[r2SCAN + harmonic transition-state theory] normal Si–Si bond in the vicinity of the Si0.75Ge0.25(001)/SiO2 interface (Si0.75Ge0.25 at the in-plane lattice constant of Si), 1.6 Å into the Si0.75Ge0.25 from interface 1, total charge 0, reaction: Si-Si + H2S → Si-SH + H-Si (remark: one path at one site in one model; an end point may not be fully relaxed; more than one step, with one saddle converged; the reactants have a lower arrangement; only H's modes are counted, with one too many at the saddle; no tunnelling; not checked against measurements): forward H/D kinetic isotope effect at 125 °C = 1.3, forward H/D kinetic isotope effect at 400 °C = 1.2
[r2SCAN] IrSi in Pnma, #62, Ar bound to the Si vacancy (remark: not checked against measurements; the small cell strains the interstitial, raising its energy): base-10 logarithm of the number of vacancies per host atom needed to bind half of the argon atoms at 100 °C = -45.1, base-10 logarithm of the number of vacancies per host atom needed to bind half of the argon atoms at 400 °C = -25.2, base-10 logarithm of the number of vacancies per host atom needed to bind half of the argon atoms at 800 °C = -15.9
[r2SCAN+rVV10] α-cristobalite SiO2(101) with 4.9 single silanols per nm², band of the umbrella of CH3 bonded to O (2 modes per cell) at the reacting site after the step O-Hf(OMe)3* + H2S → O-Hf(OMe)2(SH)* + MeOH (earlier: Hf(OMe)4 monomer binds at O-H and loses OMe as MeOH), 1.6 nm² cell (remark: such values missed their lab check in r2SCAN+rVV10; the product may have lower forms): intensity-weighted harmonic frequency ΣI_iω_i/ΣI_i = 1472 cm-1, harmonic freq. (deuterated, H → D) = 1100 cm-1
[PBEsol] Ta in Im-3m, #229, randomly distributed substitutional Sb on Ta sites, 3.0 per 100 lattice sites: closest Sb···Sb contact = 3.23 Å, shortest Sb–Ta distance = 2.80 Å, closest Ta···Ta contact = 2.72 Å
[PBEsol ΔSCF on r2SCAN+rVV10 geometries] bare monoclinic HfO2(001), B atom (bonded to 4 H and B; 1.5 Å above the adsorbate-free surface's top heavy atom) of intact adsorbed B2H6, coverage 0.95 per nm² (remark: not checked against measurements; the surface is metastable, as it has a lower form; at best metastable, as a reacted form is lower; a bond of the surface opens): ΔBE(B 1s) vs. B bonded to 4 H and B in B2H6(g) = -0.16 eV
[ωB97M-V/C-PCM//B3LYP-D4] Si–Br bond-breaking reaction of Si(SiH3)3–Br, a cluster model for Si following halogen-based etching, with HF2⁻(aq), 6 further explicit waters, etchant at 1 mol/L, associative path (remark: this method missed its lab check): ΔGRC relative to isolated reactants (T = 25 °C) = 22.2 kJ mol⁻¹, G_rel of the 1st TS (forming Si–F bond, 25 °C, zero at separated reactants) = 24.4 kJ mol⁻¹, Gibbs free energy change for forming the intermediate adduct from the separated reactants at 25 °C = -21.7 kJ mol⁻¹, relative Gibbs energy of the post-reaction complex (25 °C, separated reactants as zero) = -17.0 kJ mol⁻¹
[PBEsol on HSE06 geometries] wurtzite GaN in P63mc, Al on Ga's site next to interstitial F, charge 0, spin 1/2, about Cs symmetry, nucleus: F with 1 Al at 1.72 Å, part of the defect, 2.1 Å from the atom with the most spin (remark: this charge is never the stable one): spin-up minus spin-down electron count in the atom's Voronoi cell = 0.093 electrons
[r2SCAN] HfN in Fm-3m, #225, unsupported 1.8-nm-thick nanosheet with (100) faces, made, 8 atomic layers, 300 K, current along [011] (remark: not checked against measurements): width-normalized ballistic conductance at ΔEF = -0.2 eV = 22.4 G₀/nm, width-normalized ballistic conductance at ΔEF = -0.1 eV = 22.5 G₀/nm, width-normalized ballistic conductance at ΔEF = +0.1 eV = 22.4 G₀/nm, width-normalized ballistic conductance at ΔEF = +0.2 eV = 23.2 G₀/nm
[DD-r2SCAN + one-dimensional multiphonon theory with HSE06 coupling] m-ZrO2, gallium at the zirconium position (Ga_Zr), net spin 3 μB at charge +2 and 2 μB at charge +1 (remark: the same atoms are lower as another defect; the host also self-traps holes; from an extrapolated curve; such values missed their lab check badly, and real capture can be far faster): direct nonradiative multiphonon hole capture cross section at T = 300 K, initial charge state +1 = 3.2e-18 cm²
[harmonic transition-state theory on rev-vdW-DF2] CH3OH* dissociation into CH3* and OH* on Mo(110) with 1.7 preadsorbed C6H6 per nm², 1.75 nm² cell (remark: this method missed its lab check on clean surfaces' barriers; the program warned about an electronic state): lg(k_fwd/s⁻¹) at 200 °C = 4.6, lg(k_fwd/s⁻¹) at 300 °C = 6.2, lg(k_fwd/s⁻¹) at 400 °C = 7.4, log10 of the site-normalized backward rate constant in s⁻¹ at unit coverages, 300 °C = -10.5
[PBEsol] perovskite cell of 8 SrZrO3 units with co-substitution of 1 Zr by Sc and 1 O by F, lowest arrangement found, stress-free, space group P1, pseudocubic axes a ≤ b ≤ c (remark: not checked against measurements): lattice parameter a = 4.086 Å, unit-cell edge length b = 4.087 Å, unit cell parameter c = 4.088 Å, volume per formula unit = 68.27 Å^3, mean bridging-anion bond angle between neighbouring octahedra = 154.9 degrees, largest departure of a unit-cell angle from 90° = 0.5 degrees
[harmonic transition-state theory on optB88-vdW//rev-vdW-DF2] reaction Al(CH3CH(CH2)CH3)(EtCp)* → Al(CH3CH(CH2)CH3)* + (EtCp)* on Al-terminated NiAl(100) (remark: the same calculation in rev-vdW-DF2 missed its lab check on barriers; an adsorbate's ring lies on the surface, and has nearly left its metal; no saddle, as the path falls straight to the products): lg(k_fwd/s⁻¹) at 200 °C = 10.2, lg(k_fwd/s⁻¹) at 300 °C = 10.7, lg(k_fwd/s⁻¹) at 400 °C = 11.1
[LAK on r2SCAN geometries] amorphous 3:1:1 indium-gallium-zinc oxide, O atom (bonded to 3 In; to 4 In without the defect; 3.31 Å from the defect) at an O vacancy with one H 2.7 Å away (charge -1; as H on metal; the missing O was bonded to 4 In; the metals nearest to the vacant site are In at 1.9 Å, In at 2.3 Å, In at 2.6 Å, In at 2.7 Å and In at 2.8 Å) (remark: such values missed their lab check; a learned potential made the glass; it may ionize in a larger cell; metals trap two of the electrons, and in HSE06 such forms are almost never as stable as charge +1): C_Q(¹⁷O) = 3.75 MHz
[r2SCAN+rVV10] polar orthorhombic (Pca21) HfO2 with Sc on 6.25% of the cation sites and P on 6.25% of the cation sites, stress-free, one quasi-random Hf28Sc2P2O64 cell: mean BEC of Sc = 4.00 e, mean BEC of Hf = 5.18 e, mean BEC of P = 4.43 e, mean BEC of O = -2.53 e
[optB88-vdW on rev-vdW-DF2 geometries] bare Ru(0001), ordered monolayer of the thiol C18H38S (R-SH → RS* + ½ H2, R = octadecyl), 3.97 molecules per nm², 1 per cell (remark: this kind of calculation missed its lab check; such changes were mostly too negative; noisy by about 0.05 eV): change in work function after coating (Δφ) = -1.49 eV
[rev-vdW-DF2] SiCl3CH3 adsorbed on Mo/Si-terminated tetragonal MoSi2(110) (remark: this method missed its lab check): adsorbate binding energy (negative = attractive) = -1.70 eV, formation energy with CH4(g), SiH4(g), HCl(g) and H2(g) as reference species = -4.08 eV
[r2SCAN] GaSb-I, sulfur at the antimony position (S_Sb), charge +1: avg. Bader charge (2 Ga sites, 2.5 Å from defect center) = 0.47 e, avg. Bader charge (2 Ga sites, 2.6 Å from defect center) = 0.47 e, avg. Bader charge (11 Sb sites, 4.3 Å from defect center) = -0.31 e
[r2SCAN+rVV10] the (0001) surface of layered hexagonal (P63/mmc) ZnO, bare, lowest termination found (remark: not checked against measurements): specific surface energy = 0.73 J m-2
[ωB97M-V/SMD//B3LYP-D4] first intermediate in the aqueous oxidation of the Ge-Si bond of GeH3-SiH3 (a cluster model of SiGe) by H2O2 with F⁻, 3 further explicit waters, etchant at 1 mol/L, its parts already together, multistep oxidation; at this point: with the bond whole: Ge-Si Wiberg bond order (bond to the leaving group) = 0.82, intrinsic atomic orbital (IAO) charge on the Ge center = 0.04 e, IAO-derived partial atomic charge on the Si being displaced = 0.67 e
[HSE06] ZnGaInO4 in P2/m, #10, lithium–gallium defect pair (Li_Zn–Ga_Zn), Ga and Zn ordered in rows, charge +1, spin 1/2, about C1 symmetry: sum of Ga atomic spin populations = -0.02 electrons, sum of In atomic spin populations = 0.00 electrons, sum of Li atomic spin populations = 0.00 electrons, sum of O atomic spin populations = 1.02 electrons, sum of Zn atomic spin populations = 0.00 electrons
[HSE06] diamond (C), sulfur–sulfur defect pair (S_C–S_C), charge -1, spin 1/2, about Cs symmetry, nucleus: S with 5 C at 1.79 to 1.92 Å and 1 S at 2.35 Å, part of the defect, 2.35 Å from the atom with the most spin (remark: the isotropic part lacks core polarization): smallest-magnitude principal component of A(³³S) = 96.6 MHz, sulfur-33 hyperfine interaction principal value of second-largest magnitude = 96.7 MHz, sulfur-33 hyperfine interaction principal value of greatest magnitude = 107 MHz
[r2SCAN] cubic GaP, hydrogen–oxygen defect pair (H_i–O_P), charge 0, atom: O with 3 Ga at 1.98 to 1.99 Å, part of the defect: O Bader charge q (ground state) = -1.16 e
[r2SCAN with half a core hole] amorphous 2:1:3 indium-gallium-zinc oxide, O atom (neighbours Ga at 1.81 Å (which has 4 O), Zn at 2.01 Å (4 O), Zn at 2.09 Å (4 O), Zn at 2.13 Å (5 O)), defect-free, quenched sample 5, 1 eV broadening, energy scale calibrated to ZnO's measured peak (remark: such values missed their lab check; a learned potential made the glass): photon energy at which the O K-edge absorption cross section first reaches 0.25 Mb = 532.30 eV, intensity-weighted mean energy of the O K-edge absorption (528–548 eV) = 538.81 eV, O K-edge XAS peak position (1st of 3 peaks) = 534.1 eV, energy position of oxygen K-edge XANES peak 2 of 3 = 536.1 eV, position of the 3rd of 3 oxygen K-edge X-ray absorption peaks = 538.8 eV
[r2SCAN+rVV10] (Y, V) co-doped monoclinic HfO2 (P21/c) with 9.38% Y and 9.38% V on the cation sites, stress-free, one quasi-random Hf26Y3V3O64 cell (remark: not checked against measurements): bulk modulus (Voigt–Reuss–Hill average) = 189 GPa, arithmetic mean of the Voigt and Reuss shear moduli = 84 GPa
[r2SCAN] a-Ga2O3, Ga atom (bonded to 5 O; 3.31 Å from the defect) at an O vacancy holding one H (charge +1; as H on metal; the missing O was bonded to 3 Ga; nearest metals Ga at 1.9 Å, Ga at 2.2 Å, Ga at 2.6 Å, Ga at 2.7 Å and Ga at 2.9 Å) (remark: not checked against measurements; a learned potential made the glass; without the cell's charged background, about 0.2 eV higher per unit of positive charge; with the core hole its sign may differ): initial-state chemical shift of the Ga 1s binding energy from its mean in the defect-free film = -0.01 eV, Ga 1s BE shift (initial state only, same atom, defective minus pristine) = 0.03 eV
[r2SCAN] RuO2 in P42/mnm, rutile-type structure, in tension along [110], other stresses relaxed (remark: not checked against measurements; run without spin, though a magnetic state lies lower at the highest stress; approximate; only a few wavevectors were tested): ideal strength (true stress, limited by phonon instability) = 17.3 GPa, critical engineering tensile strain εc for the first lattice instability = 4.3 %
[HSE06] corundum (Al2O3), zinc–zinc defect pair (Zn_Al–Zn_Al), charge +1, spin 3/2, about C1 symmetry, nucleus: Zn with 6 O at 1.92 to 2.08 Å, part of the defect, 1.99 Å from the atom with the most spin (remark: the ground state is unsure; the isotropic part lacks core polarization): a_iso(⁶⁷Zn) = -34.2 MHz, b(⁶⁷Zn) (hyperfine convention A∥ = a + 2b) = -4.26 MHz
[HSE06] 4H-SiC, rhodium at the silicon position (Rh_Si), 4H polytype, charge -1, spin 1, on the hexagonal site of Si, about Cs symmetry, nucleus: Si with 4 C at 1.84 to 1.90 Å, 3.1 Å from the atom with the most spin, mean of 2 alike (remark: the ground state is unsure; the isotropic part lacks core polarization): ²⁹Si HFC Axx (principal value of smallest magnitude) = -10.3 MHz, intermediate-magnitude principal value of the ²⁹Si hyperfine tensor = -10.6 MHz, ²⁹Si principal hyperfine coupling constant of largest magnitude = -12.2 MHz
[r2SCAN] amorphous ternary oxide containing indium and gallium in a mole ratio of 1 to 2, Ga atom (bonded to 4 O; 3.89 Å from the defect) at interstitial H (charge -1; as H on metal; nearest metals Ga at 1.7 Å, In at 1.9 Å, In at 2.4 Å, Ga at 2.9 Å and Ga at 3.4 Å) (remark: not checked against measurements; a learned potential made the glass; usually not the lowest form at this charge; without the cell's charged background, about 0.2 eV higher per unit of positive charge; with the core hole its sign may differ): initial-state chemical shift of the Ga 1s binding energy from its mean in the defect-free film = -0.41 eV, Ga 1s BE shift (initial state only, same atom, defective minus pristine) = -0.06 eV
[HSE06] interstitial hydrogen in amorphous tin zinc oxide (Sn:Zn = 1:2), 154-atom sample no. 1, Fermi level at the conduction band minimum, against ½H2 (remark: a learned potential made the glass; not checked against measurements): site-minimum formation energy, charge +1 = -1.20 eV, lowest formation energy over sites at charge -1, considering only hydride configurations at -1 = 0.38 eV
[r2SCAN] Ag_Ru in a-Ru50Zr50, mean over sites (remark: this method missed its lab check; a learned potential made the glass; sites were chosen for an easy hop of the host's atom): difference in vacancy-mediated diffusion activation energy from Ru self-diffusion, taken as barrier difference less vacancy binding energy = -0.29 eV
[harmonic transition-state theory on rev-vdW-DF2] the reaction (CH3)2NNH2* → CH3N(CH2)NH2* + H* on Rh(111) precovered with 1.9 (EtCp) per nm², 1.57 nm² cell (remark: this method missed its lab check on clean surfaces' barriers; any barrier to entering the layer is left out; may be too fast, as any rise to the separated fragments isn't counted): log10(sr) at 300 °C, with sr the reactive sticking coefficient without blocking by the layer = -0.6